First-principles data

Crystal	Space group	System	Theory	Remark	Result
orthorhombic Mn2Fe4CoNi4Pd	Pmm2	-	PET-OMat-S (machine-learned potential)	-	K_0 96 GPa
rhombohedral Hf2ZrVN4 (hafnium zirconium vanadium nitride)	R3m	Ti-for-Hf substitution (site 2 of 2), 1-in-8 replacement	PBEsol	doubtful: the cells may differ in a second way, such as a distortion that only some of them made, so their differences needn't come from the stated change	substitution energy E_sub -0.3 eV
monoclinic BaIn4Sb2 (barium indium antimonide)	C2/m	-	PBEsol	-	V/N 30 Å³/atom
chalcopyrite copper aluminium ditelluride	-	Ni-for-Al substitution, x_Ni = 10%	PBEsol	doubtful: the moment doesn't fit the electron count, so bands are partly filled on this k-mesh	net magnetic moment of the simulation cell (spin only) 1.705 Bohr magnetons; largest single-site spin moment (m_max) 0.711 Bohr magnetons